DFT results

monoclinic Cu2Sr2O5 (space group #13) by r2SCANh => theoretical least direct gap 1.69 eV, density 4.88 g/cm³, energy above competing phases 84 meV/atom